Computed values

compound  symmetry  theory  result
Ti$_2$Fe$_4$Al$_3$  P$\bar{3}$m1, #164  r2SCAN meta-GGA  shortest Fe–Fe bond length 2.36 Å; first-neighbor distance r(Ti–Fe) 2.42 Å; first-neighbor distance r(Fe–Al) 2.44 Å
MgGa$_2$Te$_3$Se  P1, #1  r2SCAN+rVV10  first-neighbor distance r(Ga–Se) 2.44 Å; first-neighbor distance r(Mg–Se) 2.58 Å; first-neighbor distance r(Ga–Te) 2.62 Å
Pb$_3$TiO$_6$  Cmc2$_1$, #36  r2SCAN+rVV10  first-neighbor distance r(Ti–O) 1.75 Å; first-neighbor distance r(Pb–O) 2.15 Å
CePt$_3$Al$_2$  P6/mmm, #191  r2SCAN meta-GGA  first-neighbor distance r(Pt–Al) 2.56 Å; first-neighbor distance r(Ce–Al) 3.24 Å
ScCrF6  Fm-3m  r2SCAN+U  first-neighbor distance r(Cr–F) 1.91 Å; first-neighbor distance r(Sc–F) 2.01 Å
2H-Ge$_{0.5}$Si$_{0.5}$  -  r2SCAN meta-GGA  first-neighbor distance r(Ge–Si) 2.40 Å
Sr$_2$MnNbO$_6$  C2/m, #12  r2SCAN+U  first-neighbor distance r(Mn–O) 1.92 Å; first-neighbor distance r(Nb–O) 1.96 Å; first-neighbor distance r(Sr–O) 2.58 Å
Chevrel-phase Mo$_3$S$_4$  -  r2SCAN meta-GGA  first-neighbor distance r(Mo–S) 2.42 Å
HoAsO4  I41/amd  r2SCAN meta-GGA  first-neighbor distance r(As–O) 1.69 Å; first-neighbor distance r(Ho–O) 2.28 Å
AgSbF6  Ia-3  r2SCAN meta-GGA  first-neighbor distance r(Sb–F) 1.90 Å; first-neighbor distance r(Ag–F) 2.47 Å
PbTe$_2$  Pa$\bar{3}$, #205  r2SCAN+rVV10  shortest Te–Te bond length 2.76 Å; first-neighbor distance r(Pb–Te) 3.25 Å
CsSbS$_2$  P2$_1$/c, #14  r2SCAN+rVV10  first-neighbor distance r(Sb–S) 2.39 Å; first-neighbor distance r(Cs–S) 3.55 Å